{"formula": "KTl2Np3S8", "sg": "R3m", "xc": "r2SCAN+rVV10", "calculated band gap [eV]": 0.00}
{"formula": "La(CN₂)Cl", "sg": "P2₁/m", "xc": "r2SCAN meta-GGA", "electron mass (at 9° from a) [m_e]": 1.6, "electron mass (at 9° from the normal to the ab plane) [m_e]": 3.0, "electron mass (along b) [m_e]": 9.3}